Formula & Symmetry & Case & Theory & Remark & Result \\
\hline
CH₂NH adsorbed on the Si-terminated HfSi(210) surface (b < c < a) & - & - & rev-vdW-DF2 & this method missed its lab check on binding energies & free energy of adsorption with harmonic vibrational contributions at 200 °C and 10 Pa -0.52 eV; free energy of adsorption with harmonic vibrational contributions at 300 °C and 10 Pa -0.25 eV; free energy of adsorption with harmonic vibrational contributions at 400 °C and 10 Pa 0.02 eV \\
zinc-blende AlAs & F-43m & C on Al's site, charge -1, no free-carrier scattering, 1e20 defects/cm³, 300 K, relaxation-time approximation & r2SCAN + T-matrix and Boltzmann transport & this method missed its lab check on dopants that give free carriers; the defect's scattering is probably a little low & frequency at which the cumulative κ_L reaches 50% of its total 1.9 THz; phonon MFP at 50% thermal conductivity accumulation 160 nm \\